Computed values

crystal, symmetry, theory, cell volume per atom [Å3/atom]
HgSbAs, No. 156, rev-vdW-DF2, 27.9